PBEsol on rescaled r2SCAN geometries run on AlCo in Pm3̄m, phosphorus trapped by the cobalt vacancy, P next to 8 Al and 6 Co (remark: not checked against measurements; run without spin, though r2SCAN would give the crystal moments; the small cell strains the interstitial, raising its energy) finished: vacancy trapping energy of interstitial phosphorus neglecting zero-point energy (positive when trapping is favorable) = 4.21 eV, vacancy trap binding energy for the phosphorus interstitial (attraction positive, r2SCAN ZPVE included) = 4.25 eV
RPBE on rescaled r2SCAN geometries run on OsAl in Pm-3m, P trapped at a vacancy of Os, P next to 7 Os and 4 Al, one Al atom moved from its own site to a site of Os (remark: not checked against measurements) finished: vacancy trapping energy of interstitial phosphorus neglecting zero-point energy (positive when trapping is favorable) = 4.36 eV, vacancy trap binding energy for the phosphorus interstitial (attraction positive, r2SCAN ZPVE included) = 4.40 eV
RPBE on rescaled r2SCAN geometries run on Al₂Au in Fm3̄m, phosphorus trapped by the gold vacancy, P next to 8 Al (remark: not checked against measurements; the lowest interstitial has a host atom off its site, which may take a high barrier to reach; in the undisturbed crystal it would dissolve less, bind to vacancies more strongly and perhaps move faster) finished: vacancy trapping energy of interstitial phosphorus neglecting zero-point energy (positive when trapping is favorable) = 3.26 eV, vacancy trap binding energy for the phosphorus interstitial (attraction positive, r2SCAN ZPVE included) = 3.26 eV